First-principles data

With DFT-r2SCAN, we obtain for tetragonal Li4CaMg4 in I4/mmm, No. 139 a calculated density of 1.31 g/cm3, a cohesive energy of the solid of 1.72 eV atom⁻¹ and a density of states at the Fermi level of 0.437 per eV per atom.
With r²SCAN0, we obtain for triclinic Sr16AuZr7O32 in P-1, No. 2 a calculated density of 5.39 g/cm3 and a signed distance to the hull of all other phases (positive above) of 46 meV per atom.
With OFR2, we obtain for monoclinic Ag3CdGa2Te6 in Pm, No. 6 a calculated density of 6.06 g/cm3 and a density of states at the Fermi level of 0.32 per eV per atom.
With r²SCAN+rVV10, we obtain for ScNbBi2 in P-3m1 a calculated density of 8.96 g/cm3, a signed distance to the hull of all other phases (positive above) of 203 meV per atom, a cohesive energy of the solid of 4.28 eV atom⁻¹ and a density of states at the Fermi level of 0.32 per eV per atom.
Calculations on trigonal Rb2Nb7O18 in P-3m1, No. 164 with DFT-r2SCAN yield a calculated density of 4.43 g/cm3, a cohesive energy of the solid of 6.47 eV atom⁻¹ and a density of states at the Fermi level of 0.176 per eV per atom.
With DFT-r2SCAN, we obtain for rhombohedral SnMoO3 in R-3, No. 148 a calculated density of 5.57 g/cm3, a signed distance to the hull of all other phases (positive above) of 120 meV per atom, a cohesive energy of the solid of 5.19 eV atom⁻¹ and a density of states at the Fermi level of 0.28 per eV per atom.
Calculations on tetragonal Cs3TiF7 in P4/mbm, No. 127 with r²SCAN+rVV10 yield a calculated density of 4.47 g/cm3, a signed distance to the hull of all other phases (positive above) of -2 meV per atom and a cohesive energy of the solid of 4.70 eV atom⁻¹.
Calculations on rhombohedral BeSnF6 in R-3, No. 148 with DFT-r2SCAN yield a calculated density of 4.57 g/cm3, a signed distance to the hull of all other phases (positive above) of 45 meV per atom and a cohesive energy of the solid of 4.45 eV atom⁻¹.